Simulation summary

We ran r²SCAN on LaScGa2 (space group P4/mmm, No. 123) and found that its density of states within about 0.2 eV of the Fermi level is 0.560 states/eV per atom and its mean Fermi velocity is 4.108 10⁵ m/s.
We ran HSE06 on MnGaO3 (space group P63/mmc, No. 194) (using the NiGaO3 cell parameters) (remark: doubtful: the run may have ended in a false, metastable or unconverged electronic or spin state) and found that its density of states within about 0.2 eV of the Fermi level is 0.142 states/eV per atom and its spin polarisation near the Fermi level is 100 %.
When Ba2Rh2Zn (space group R-3m, No. 166) (biaxial ε∥ = -1.6%, (0001) plane) is calculated with PBEsol (remark: doubtful: the cells may differ in a second way, such as a distortion that only some of them made, so their differences needn't come from the stated change), the density of states within about 0.2 eV of the Fermi level is 0.880 states/eV per atom and the mean in-plane stress, positive in tension is -0.617 GPa.
When AuGa2 (space group C2/c) (on the lattice of AuSn2) is calculated with HSE03, the density of states within about 0.2 eV of the Fermi level is 0.367 states/eV per atom.